Computed values

Task: estimate the r²SCAN+D3(BJ) result for neutral Se on the S site in Sn2SSe3 in Pmn2_1 (24-atom simulation cell).
Answer: mean outward displacement of first-shell atoms from the defect site 0.021 Å and max. displacement of host atoms 0.029 Å

Task: estimate the rVV10 result for a 2D sheet of OsOF3 in Cmcm (1 ML).
Answer: computed energy band gap 0.00 eV